{"formula": "Ru2CoNi2Al3", "sg": "R3m, no. 160", "case": "(11-20) slab, t_film = 6.1 Å", "xc": "BLYP", "calculated band gap [eV]": 0.00}
{"formula": "L10 MnAl", "measured": "MnAl (τ, P4/mmm): ordered moment 1.94 μB (for Mn)", "xc": "BEEF-vdW", "density of states within about 0.4 eV of the Fermi level [states/eV per atom]": 0.588, "spin polarisation near the Fermi level [%]": -40.38, "largest spin moment on one atom [μB]": 2.440}